Calculated properties

Q: What does GGA-PBE give for Br_{Se} (3-fold site) in Ir3Se4Te4 (space group P-1, #2) (site fraction 1/12)?
A: The density of states N(E) averaged over approximately E_F ± 0.4 eV is 0.367 states/eV per atom.

Task: estimate the PET-OMat-S (machine-learned potential) result for CdPbTe2 (space group R-3m, #166).
Answer: elastic stiffness constant C44 16.47 GPa

Task: estimate the GGA-PBEsol result for neutral V_{Ga} (site 1 of 3) in As8Ga5In3 (space group Amm2, #38) (32-atom supercell, elemental reference states) (remark: doubtful: it includes the strain energy of another functional's geometry).
Answer: formation energy E_f 2.74 eV

Task: estimate the GGA-PBE result for defect chalcopyrite CdIn2Se4 (space group I-4).
Answer: elastic stiffness constant C44 19.62 GPa

Q: What does r²SCAN give for As2GeZn (11-20) (space group R3m, #160) (8.0 Å thick)?
A: The ionization potential (IP) is 5.07 eV.

Task: estimate the MACE-MPA-0 (machine-learned potential) result for Br_{Se} (site 1 of 2) in HfSSe (space group P-3m1, #164) (site fraction 1/16) (remark: doubtful: it includes the strain energy of another functional's geometry).
Answer: ΔE_sub -0.30 eV

Q: What does r²SCAN give for neutral V_{Ga} (next to 2 As and 2 P) in As4Ga5P (space group Cm, #8) (30-site supercell)?
A: The average outward displacement of the defect's nearest neighbors is -0.183 angstrom and the maximum host-atom displacement is 0.277 angstrom.

Task: estimate the r²SCAN result for the (100) surface of PdPtSi2 (space group Pmn21) (5.4 Å film).
Answer: vacuum work function 4.75 eV